DFT results

PET-OMat-S (machine-learned potential) gives monoclinic CMo$_{3}$NTa in Cm a K$_{0}$ of 253 GPa.